First-principles data

[PET-OMAD-S (machine-learned potential)] ordered Ga0.75Al0.25Sb (P-43m), pressurized to 2 GPa: Tr(κ_L)/3 at room temperature = 26.81 W/(m K), κ_l,avg (300 K, no isotope scattering) = 27.46 W/(m K)
[DFT (r2SCAN)] stannite Ag2CdGeSe4 (remark: doubtful): Tr(κ_L)/3 at room temperature = 0.553 W/(m K), κ_l,avg (300 K, no isotope scattering) = 0.556 W/(m K)